Computed values

PBEsol run on LaRhIn [P31m], neutral point defect Rh_In, 27 atoms/cell finished: N(E) within ~0.4 eV of EF = 0.724 states/eV per atom
HSE12 run on TaCuZn2 [P4mm] finished: N(E) within ~0.4 eV of EF = 0.294 states/eV per atom
PBEsol run on BaMgAgGe2 [I-4m2] finished: N(E) within ~0.4 eV of EF = 0.281 states/eV per atom
HSE06 run on SrPd3CuB [P6/mmm], point defect In_Pd, 1-in-18 replacement finished: N(E) within ~0.4 eV of EF = 0.291 states/eV per atom
optB88-vdW run on TaW2Mo [P4/mmm], point defect Nb_Ta, 1-in-8 replacement finished: N(E) within ~0.4 eV of EF = 0.451 states/eV per atom
HSE06 run on BaLaZn2Si2 [P-3m1], point defect Mg_Zn, 1-in-8 replacement finished: N(E) within ~0.4 eV of EF = 0.440 states/eV per atom
WC run on Ga4N3As [Pm] finished: N(E) within ~0.4 eV of EF = 0.049 states/eV per atom
TM run on orthorhombic RuB2 finished: N(E) within ~0.4 eV of EF = 0.246 states/eV per atom